trigonal KCaYBr6 [P-31c, trigonal]
functional: r²SCAN+rVV10
VB1–VB2 splitting: 0.00 eV